## Sr$_2$MgReO$_6$ in Fm$\bar{3}$m
PBE results
density of states within about 0.2 eV of the Fermi energy: 0.374 states/eV per atom
spin polarization ratio near the Fermi energy: 75.20 %
maximum local spin moment: 0.418 Bohr magnetons

## HgZnGaSb$_2$ in P2/m, at 8 GPa
r2SCAN results
density of states within about 0.2 eV of the Fermi energy: 0.369 states/eV per atom

## hexagonal WC
revPBE results
density of states within about 0.2 eV of the Fermi energy: 0.142 states/eV per atom

## CoAl in R$\bar{3}$m, +1% biaxial strain in the (0001) plane
LDA (VWN) results
density of states within about 0.2 eV of the Fermi energy: 0.909 states/eV per atom
average band velocity magnitude at E$_F$: 2.564 10⁵ m/s
spin polarization ratio near the Fermi energy: -39.74 %
maximum local spin moment: 1.326 Bohr magnetons

## Ag in R-3m
SCC-DFTB (tight binding) results
density of states within about 0.2 eV of the Fermi energy: 0.343 states/eV per atom
average band velocity magnitude at E$_F$: 11.25 10⁵ m/s

## Fe2Pt3Ni3 in P-4m2
vdW-DF-cx results
density of states within about 0.2 eV of the Fermi energy: 0.911 states/eV per atom
spin polarization ratio near the Fermi energy: -57.24 %
maximum local spin moment: 3.022 Bohr magnetons

## Li$_2$OsFeN$_6$ in R$\bar{3}$, at 8 GPa
r2SCAN+rVV10 results
density of states within about 0.2 eV of the Fermi energy: 0.596 states/eV per atom
maximum local spin moment: 0.008 Bohr magnetons

## Sr$_2$InVO$_6$ in P4/mmm, on the lattice of Ba2InVO6
rSCAN results
density of states within about 0.2 eV of the Fermi energy: 0.083 states/eV per atom

## KBaAu2Al2 in Cm
PBEsol+U results
density of states within about 0.2 eV of the Fermi energy: 0.407 states/eV per atom

## Ba$_2$FeNbO$_6$ in P4/mmm, at 7.5 GPa
r2SCAN results
density of states within about 0.2 eV of the Fermi energy: 0.134 states/eV per atom
spin polarization ratio near the Fermi energy: -46.48 %
maximum local spin moment: 3.790 Bohr magnetons

## Ba2RuNbO6 in P4/mmm
PBE results
density of states within about 0.2 eV of the Fermi energy: 0.258 states/eV per atom
spin polarization ratio near the Fermi energy: -40.90 %
maximum local spin moment: 0.944 Bohr magnetons

## fluorite-type CoSi$_2$ in Fm$\bar{3}$m
PBEsol results
density of states within about 0.2 eV of the Fermi energy: 0.339 states/eV per atom
average band velocity magnitude at E$_F$: 7.527 10⁵ m/s
shear modulus (VRH average): 72.99 GPa
VRH-averaged elastic modulus E: 194.6 GPa
c$_{11}$: 262.3 GPa
c$_{12}$: 160.8 GPa
experimental value: Young's modulus = 160 GPa, C11 = 225 GPa (single crystal, 298 K, ultrasonic), C12 = 138 GPa (single crystal, 298 K, ultrasonic)

## BaPt$_5$ in P6/mmm, -0.5% biaxial strain in the (0001) plane
PBE results
density of states within about 0.2 eV of the Fermi energy: 0.665 states/eV per atom
strain energy E$_s$: 0.779 meV atom⁻¹
direction-averaged in-plane stress σ$_{ip}$ (positive for tension): -1.037 GPa

## WSnS3Se in P3m1
LDA results
density of states within about 0.2 eV of the Fermi energy: 0.217 states/eV per atom

## Fe2CoPd in P4/mmm
PBE results
density of states within about 0.2 eV of the Fermi energy: 0.722 states/eV per atom
average band velocity magnitude at E$_F$: 3.333 10⁵ m/s
spin polarization ratio near the Fermi energy: -60.46 %
maximum local spin moment: 2.866 Bohr magnetons

## BSb, sheet
LDA results
remark: doubtful
density of states within about 0.2 eV of the Fermi energy: 0.425 states/eV per atom

## Mg$_2$PbP$_2$ in P$\bar{4}$m2
LDA results
density of states within about 0.2 eV of the Fermi energy: 0.441 states/eV per atom

## ordered In$_{0.5}$Al$_{0.5}$Bi in R$\bar{3}$m, on the lattice of InAlSb2
LDA results
density of states within about 0.2 eV of the Fermi energy: 0.518 states/eV per atom
average band velocity magnitude at E$_F$: 9.234 10⁵ m/s

## Si$_4$C$_3$Ge in Cm
PBEsol results
density of states within about 0.2 eV of the Fermi energy: 0.209 states/eV per atom

## Ti$_3$Co$_3$Ge$_2$Si in P$\bar{6}$, +2% biaxial strain in the (0001) plane, other dimensions held
PBE results
density of states within about 0.2 eV of the Fermi energy: 0.859 states/eV per atom
strain energy E$_s$: 12.45 meV atom⁻¹
direction-averaged in-plane stress σ$_{ip}$ (positive for tension): 6.920 GPa

## CoPd$_3$Ni$_2$Si$_3$ in I$\bar{4}$m2, at 12 GPa
r2SCAN results
density of states within about 0.2 eV of the Fermi energy: 0.588 states/eV per atom

## D022 VNi$_3$
PBEsol results
density of states within about 0.2 eV of the Fermi energy: 0.659 states/eV per atom
average band velocity magnitude at E$_F$: 2.743 10⁵ m/s
free-carrier plasma energy averaged over all directions: 3.873 eV
intraband plasma frequency ω$_p$ (E ∥ ab): 3.910 eV
Drude ħω_p (c-axis component): 3.796 eV
(ρλ)_avg over directions: 11.63 10⁻¹⁶ Ω m²

## LiPd2Cu in Fm-3m, on the lattice of LiPd2Ge
PBE results
remark: doubtful
density of states within about 0.2 eV of the Fermi energy: 0.431 states/eV per atom

## HfTa in Cmmm, on the lattice of HfZr
LDA (VWN) results
density of states within about 0.2 eV of the Fermi energy: 1.823 states/eV per atom